compound  symmetry  case  method  result
TiGe2O6  P-31m  -  WC  average volume per atom 10 A^3/atom
tetragonal ZrTiCl₄F₂  I4/mmm, tetragonal  -  DFT (r2SCAN)  average DOS within approximately ±0.4 eV of the Fermi level 0.376 states/eV per atom; DOS spin polarization near EF 77.00 %; max. Γ phonon freq. (computed cell) 494.5 1/cm; largest on-site spin moment 1.215 μ_B
A15 V₃Ge  Pm3̄n, cubic  [110] axis strained uniaxially by -2.4%  SevenNet-0 (machine-learned potential)  energy difference ΔE with respect to the unstrained lattice 3.470 meV/atom; σ (uniaxial, tension positive) -3.406 GPa
hexagonal TiCoGe  P6̄2m, hexagonal  [112̄0] axis strained uniaxially by -3.6%  optB88-vdW  average DOS within approximately ±0.2 eV of the Fermi level 0.808 states/eV per atom; largest on-site spin moment 0.000 μ_B